First-principles data

We ran MS0 on HfTi2B4 (space group Immm) and found that its density of states within about 0.4 eV of the Fermi energy is 0.329 states/eV per atom.
When Ba4Cd2As3P (space group Cm, #8) is calculated with HSE06, the ΔE_mix vs. Ibam Ba2CdAs2 and Ibam Ba2CdP2 is 1.271 meV atom⁻¹.
We ran HSE06 on substitutional P on the N site (P_{N}) (site 3 of 4) in Ta3W3C2N4 (space group P3m1, #156) (site fraction 1/16) and found that its density of states within about 0.4 eV of the Fermi energy is 0.127 states/eV per atom.
We ran rev-vdW-DF2 on Hf5Si3 (hafnium silicide) (space group P6_3/mcm, #193) and found that its density of states within about 0.4 eV of the Fermi energy is 0.490 states/eV per atom.
When intermetallic FeBi2 (space group I4/mcm, #140) is calculated with PBEsol (remark: without LO-TO splitting), the highest Γ-point phonon frequency is 127 cm⁻¹.
When the (110) surface of MgHfPt2Sb2 (space group I-42d) (6.7 Å film) is calculated with HISS, the calculated direct gap Eg,dir is 0.285 eV.
When intermetallic Pd2CuAl3 (space group P-3m1, #164) is calculated with OFR2, the density of states within about 0.2 eV of the Fermi energy is 0.215 states/eV per atom.
We ran PBEsol on a neutral K vacancy in CsKS (space group P4/nmm) (24-atom cell, from the pure elements) and found that its defect formation energy is 2.49 eV.